DFT results

Task: estimate the r2SCAN result for LaMn₂Si₂N [Cmmm, No. 65] (uniaxial strain ∥ [100]: +1%).
Answer: density of electronic states g(E) within roughly 0.4 eV on either side of the Fermi level 0.445 states/eV per atom and maximum local spin moment 2.690 μ_B

Q: What does HSE06+D3(BJ) give for MoNb₂WSe₈ [Pmm2, No. 25]?
A: The density of electronic states g(E) within roughly 0.4 eV on either side of the Fermi level is 0.344 states/eV per atom.